According to r²SCAN, A15 AuZr3 in Pm-3n, no. 223 has a net spin moment of 0.00 Bohr magnetons per atom.